{"compound": "rhombohedral vanadium molybdenum phosphide (V2MoP3)", "space_group": "R32, No. 155", "method": "vdW-DF-cx", "remark": "doubtful: it includes the strain energy of another functional's geometry", "ΔEf [eV atom⁻¹]": -0.82}
{"compound": "Y2SiMoO8", "space_group": "I-4", "method": "HISS+SOC", "calculated min. direct gap [eV]": 4.550}